Formula	Symmetry	Case	Functional	Remark	Result	expt.
WMoRh6	P-6m2	-	MACE-MPA-0 (machine-learned potential)	-	shear modulus (Hill average) 149.8 GPa; Young's modulus (Hill average) 387.8 GPa; elastic constant C11 551.4 GPa; elastic constant C12 209.9 GPa; elastic constant C13 197.2 GPa; elastic constant C33 523.1 GPa	-
tetragonal ordered CdSe0.2Te0.8	I-4	-	PET-OMAD-S (machine-learned potential)	-	shear modulus (Hill average) 13.42 GPa; Young's modulus (Hill average) 36.39 GPa; elastic constant C11 56.70 GPa; elastic constant C12 32.55 GPa; elastic constant C13 36.78 GPa; elastic constant C33 52.59 GPa	-
orthorhombic In2AlBAs4	Amm2	-	PET-OMAD-S (machine-learned potential)	-	shear modulus (Hill average) 32.79 GPa; Young's modulus (Hill average) 84.81 GPa; Poisson's ratio (Hill average) 0.293; Vickers hardness (empirical estimate) 4.951 GPa; longitudinal speed of sound in a polycrystal 4.659 km/s; transverse speed of sound in a polycrystal 2.519 km/s	-
hexagonal ScS	P63/mmc	-	PET-OMAD-S (machine-learned potential)	-	shear modulus (Hill average) 54.98 GPa; Young's modulus (Hill average) 138.8 GPa; elastic constant C11 142.7 GPa; elastic constant C12 49.40 GPa; elastic constant C13 85.46 GPa; elastic constant C33 169.2 GPa	-
B2 CsI	-	at 2 gigapascals	PET-OMAD-S (machine-learned potential)	-	shear modulus (Hill average) 11.34 GPa; Young's modulus (Hill average) 29.02 GPa; elastic constant C11 33.53 GPa; elastic constant C12 16.24 GPa; elastic constant C44 13.59 GPa; Poisson's ratio (Hill average) 0.280	CsI (CsCl structure, Pm-3m) at ambient pressure: C12 6.6 GPa (298 K, adiabatic); CsI (CsCl type, Pm-3m) at ambient pressure: C11 24.5 GPa (single crystal, 298 K), Poisson's ratio 0.26; CsI (Pm-3m) at ambient pressure: C44 6.2 GPa (single crystal, 298 K, adiabatic); CsI (cubic, Pm-3m) at ambient pressure: shear modulus 7.1 GPa (polycrystal, 293 K), Young's modulus 18 GPa (293 K, polycrystal average from single-crystal data)
tetragonal MgGa2Te4	I-4	-	SevenNet-0 (machine-learned potential)	-	shear modulus (Hill average) 10.22 GPa; Young's modulus (Hill average) 26.53 GPa; elastic constant C11 28.31 GPa; elastic constant C12 16.73 GPa; elastic constant C13 18.56 GPa; elastic constant C33 33.68 GPa	-
monoclinic ScSbSe3	P21/m	-	PET-OMat-S (machine-learned potential)	-	shear modulus (Hill average) 13.18 GPa; Young's modulus (Hill average) 33.25 GPa; highest zone-centre vibration of the computed cell 262.8 cm⁻¹; Poisson's ratio (Hill average) 0.262; longitudinal speed of sound in a polycrystal 2.942 km/s; transverse speed of sound in a polycrystal 1.671 km/s	-
tetragonal ZrV2N3	P4/mmm	-	PET-OMat-S (machine-learned potential)	-	shear modulus (Hill average) 129.9 GPa; Young's modulus (Hill average) 330.9 GPa; elastic constant C11 417.1 GPa; elastic constant C12 212.9 GPa; elastic constant C13 116.3 GPa; elastic constant C33 471.8 GPa	-
chalcopyrite CuGaSe2	I-42d	at 0.5 GPa	PET-OMAD-S (machine-learned potential)	-	shear modulus (Hill average) 27.29 GPa; Young's modulus (Hill average) 72.39 GPa; elastic constant C11 91.23 GPa; elastic constant C12 58.83 GPa; elastic constant C13 58.59 GPa; elastic constant C33 90.52 GPa	-
cubic NiIr3	Pm-3m	-	MACE-MPA-0 (machine-learned potential)	-	shear modulus (Hill average) 165.2 GPa; Young's modulus (Hill average) 426.7 GPa; elastic constant C11 516.1 GPa; elastic constant C12 254.1 GPa; elastic constant C44 192.8 GPa; Poisson's ratio (Hill average) 0.292	-
cubic MgNbRuIr	F-43m	-	PET-OMAD-S (machine-learned potential)	-	shear modulus (Hill average) 106.6 GPa; Young's modulus (Hill average) 273.6 GPa; elastic constant C11 331.8 GPa; elastic constant C12 149.7 GPa; elastic constant C44 118.5 GPa; Poisson's ratio (Hill average) 0.283	-
cubic LiTiRhSi	F-43m	-	PET-OMAD-S (machine-learned potential)	-	shear modulus (Hill average) 72.47 GPa; Young's modulus (Hill average) 187.8 GPa; elastic constant C11 203.8 GPa; elastic constant C12 127.9 GPa; elastic constant C44 111.5 GPa; Poisson's ratio (Hill average) 0.296	-
Fe2Ni3Pt	P4/mmm	-	SevenNet-l3i5 (machine-learned potential)	-	shear modulus (Hill average) 76.11 GPa; Young's modulus (Hill average) 206.3 GPa; elastic constant C11 369.7 GPa; elastic constant C12 130.8 GPa; elastic constant C13 212.1 GPa; elastic constant C33 290.1 GPa	-
In4BP3Sb2	Cm	-	PET-MAD-S 1.6+D3(BJ) (machine-learned potential)	-	shear modulus (Hill average) 32.87 GPa; Young's modulus (Hill average) 84.44 GPa; highest zone-centre vibration of the computed cell 647.0 cm⁻¹; Poisson's ratio (Hill average) 0.284; Vickers hardness (empirical estimate) 4.964 GPa; longitudinal speed of sound in a polycrystal 4.520 km/s	-
Y2RuFeZn	Imm2	-	PET-OMat-S (machine-learned potential)	-	shear modulus (Hill average) 36.17 GPa; Young's modulus (Hill average) 96.59 GPa; Poisson's ratio (Hill average) 0.335; longitudinal speed of sound in a polycrystal 4.602 km/s; transverse speed of sound in a polycrystal 2.292 km/s; elastic Debye temperature 285.5 K	-
tetragonal K2MgI4	I4/mmm	-	PET-MAD-S 1.6 (machine-learned potential)	-	shear modulus (Hill average) 6.76 GPa; Young's modulus (Hill average) 17.50 GPa; elastic constant C11 27.44 GPa; elastic constant C12 5.29 GPa; elastic constant C13 9.16 GPa; elastic constant C33 26.44 GPa	-
trigonal Ga2Al2P3Sb	P3m1	-	GFN1-xTB (tight binding)	-	shear modulus (Hill average) 27.29 GPa; Young's modulus (Hill average) 72.12 GPa; elastic constant C11 113.5 GPa; elastic constant C12 50.51 GPa; elastic constant C13 35.50 GPa; elastic constant C33 136.4 GPa	-
trigonal MgBe2P2	P-3m1	-	r²SCAN	-	shear modulus (Hill average) 64.56 GPa; Young's modulus (Hill average) 157.8 GPa; elastic constant C11 209.3 GPa; elastic constant C12 44.58 GPa; elastic constant C13 37.92 GPa	-
NaSc2BiO6	R3	-	PBEsol	-	shear modulus (Hill average) 56.98 GPa; Young's modulus (Hill average) 147.8 GPa; elastic constant C11 215.8 GPa; elastic constant C12 102.9 GPa; elastic constant C13 71.91 GPa	-
hexagonal MnAl5	P-62m	-	PET-OMat-S (machine-learned potential)	-	shear modulus (Hill average) 63.66 GPa; Young's modulus (Hill average) 159.2 GPa; elastic constant C11 198.7 GPa; elastic constant C12 59.39 GPa; elastic constant C13 60.81 GPa; elastic constant C33 195.1 GPa	-
Cd3Mg4S6Se	R3m	-	PET-MAD-S 1.6 (machine-learned potential)	-	shear modulus (Hill average) 18.02 GPa; Young's modulus (Hill average) 48.93 GPa; elastic constant C11 87.28 GPa; elastic constant C12 45.16 GPa; elastic constant C13 39.02 GPa; elastic constant C33 94.80 GPa	-
Cu2CdTiS4	I-42m	-	N12	-	shear modulus (Hill average) 21.15 GPa; Young's modulus (Hill average) 58.10 GPa; elastic constant C11 96.78 GPa; elastic constant C12 68.58 GPa; elastic constant C13 66.49 GPa	-
Ba2AuBi	Fm-3m	-	PBEsol	-	shear modulus (Hill average) 16.65 GPa; Young's modulus (Hill average) 43.10 GPa; elastic constant C11 63.21 GPa; elastic constant C12 20.88 GPa; elastic constant C44 14.17 GPa	-
M'-LuTaO4	P2/c	-	r²SCAN	-	shear modulus (Hill average) 75.88 GPa; Young's modulus (Hill average) 194.5 GPa; highest zone-centre vibration of the computed cell 822.7 cm⁻¹; Poisson's ratio (Hill average) 0.281; longitudinal speed of sound in a polycrystal 5.068 km/s; transverse speed of sound in a polycrystal 2.794 km/s	-
B2CSe	I-42d	-	SevenNet-l3i5 (machine-learned potential)	-	shear modulus (Hill average) 113.4 GPa; Young's modulus (Hill average) 293.2 GPa; elastic constant C11 356.4 GPa; elastic constant C12 171.5 GPa; elastic constant C13 183.3 GPa; elastic constant C33 336.5 GPa	-
tetragonal Mg3Zr2Ru	P4/mmm	-	PET-OMat-S (machine-learned potential)	-	shear modulus (Hill average) 18.33 GPa; Young's modulus (Hill average) 50.41 GPa; elastic constant C11 132.4 GPa; elastic constant C12 52.75 GPa; elastic constant C13 47.58 GPa; elastic constant C33 73.96 GPa	-
Y2InBiO7	Ama2	-	SevenNet-0 (machine-learned potential)	-	shear modulus (Hill average) 58.19 GPa; Young's modulus (Hill average) 153.8 GPa; highest zone-centre vibration of the computed cell 685.0 cm⁻¹; Poisson's ratio (Hill average) 0.321; longitudinal speed of sound in a polycrystal 5.777 km/s; transverse speed of sound in a polycrystal 2.966 km/s	-
orthorhombic RuP4	C2221	-	SevenNet-0 (machine-learned potential)	-	shear modulus (Hill average) 30.51 GPa; Young's modulus (Hill average) 85.32 GPa; Poisson's ratio (Hill average) 0.398; longitudinal speed of sound in a polycrystal 6.150 km/s; transverse speed of sound in a polycrystal 2.528 km/s; elastic Debye temperature 340.5 K	-
orthorhombic SrCo2O3	Cmmm	-	CHGNet 0.3.0 (machine-learned potential)	doubtful: it relaxed to a cell whose proportions differ from the given one's by over 8%	shear modulus (Hill average) 13.30 GPa; Young's modulus (Hill average) 37.00 GPa; Poisson's ratio (Hill average) 0.391; longitudinal speed of sound in a polycrystal 3.827 km/s; transverse speed of sound in a polycrystal 1.618 km/s; elastic Debye temperature 227.0 K	-
orthorhombic Ag2SnSSe2	Cmc21	-	optPBE-vdW	-	shear modulus (Hill average) 10.42 GPa; Young's modulus (Hill average) 28.78 GPa; Poisson's ratio (Hill average) 0.381; longitudinal speed of sound in a polycrystal 3.223 km/s; transverse speed of sound in a polycrystal 1.411 km/s; elastic Debye temperature 156.7 K	-
orthorhombic FeTeSe	Pmn21	-	PBEsol	-	shear modulus (Hill average) 88.76 GPa; Young's modulus (Hill average) 214.4 GPa; Poisson's ratio (Hill average) 0.208; longitudinal speed of sound in a polycrystal 5.478 km/s; transverse speed of sound in a polycrystal 3.327 km/s; elastic Debye temperature 416.7 K	-
orthorhombic HfZr3CN3	Pmm2	-	PBEsol	-	shear modulus (Hill average) 172.6 GPa; Young's modulus (Hill average) 425.1 GPa; Poisson's ratio (Hill average) 0.232; longitudinal speed of sound in a polycrystal 7.490 km/s; transverse speed of sound in a polycrystal 4.426 km/s; elastic Debye temperature 638.9 K	-